Task: estimate the transition-state theory on optB88-vdW//r²SCAN+rVV10 result for the reaction O-[C5H10F3Si]* + MoCl5 → O-MoCl4* + [C5H10F3Si]Cl at a full inhibitor layer of (dimethylamino)dimethyl(3,3,3-trifluoropropyl)silane (bound by SiMe2(C2H4CF3)(NMe2) + H* → SiC5H10F3* + C2H7N; 2.1 per nm²) on non-crystalline SiO2 with 4.1 surface OH groups per square nanometer (1.45 nm² cell, gas at 10 Pa) (remark: not checked against measurements; one patch of a glass that a learned potential made; the slab has a lower form; with estimated vibrations).
Answer: log10 of the rate constant of the reaction from the adsorbed state in s⁻¹ (400 °C) -4.8

Task: estimate the transition-state theory on ωB97M-V//r²SCAN+rVV10 result for the reaction O-H* + AlMe2(OiPr) → O-AlMe(OiPr)* + CH4 (AlMe2(OiPr) = isopropoxodimethylaluminium) at a full inhibitor layer of (dimethylamino)trimethylsilane (bound by SiMe3(NMe2) + H* → SiC3H9* + C2H7N; 2.7 per nm²) on amorphous Al2O3 with 7.2 OH per nm² (1.11 nm² cell, gas at 10 Pa) (remark: not checked against measurements; one patch of a glass that a learned potential made; the slab has a lower form; with estimated vibrations).
Answer: log10 of the rate constant of the reaction from the adsorbed state in s⁻¹ (250 °C) -0.7

Task: estimate the transition-state theory on rev-vdW-DF2//r²SCAN+rVV10 result for the reaction [C5H14NSi]* + Y(MeCp)3 → MeCp* + [C5H14NSi]Y(MeCp)2* (Y(MeCp)3 = tris(methylcyclopentadienyl)yttrium) at a full inhibitor layer of (dimethylamino)trimethylsilane (bound by SiMe3(NMe2) → SiC5H14N* + ½ H2; 2.0 per nm²) on clean W(110) (1.48 nm² cell, gas at 10 Pa) (remark: not checked against measurements; from a constrained structure, not a true saddle; with estimated vibrations).
Answer: log10 of the rate constant of the reaction from the adsorbed state in s⁻¹ (250 °C) -6.2

Q: What does transition-state theory on optB88-vdW//r²SCAN+rVV10 give for the reaction [C4H9S]* + TiCl4 → Cl* + [C4H9S]TiCl3* at a full inhibitor layer of butanethiol (bound by BuSH → C4H9S* + ½ H2; 5.6 per nm²) on TiN(100) (clean surface) (1.78 nm² cell, gas at 10 Pa) (remark: not checked against measurements; a higher saddle may lie on the way; from a constrained structure, not a true saddle; the reference layer relaxed to a lower form; the top may be a constrained point on the way into the layer; the top of the way in, as none of the reaction's own was located; with estimated vibrations)?
A: The log10 of the rate constant of the reaction from the adsorbed state in s⁻¹ (250 °C) is -15.7.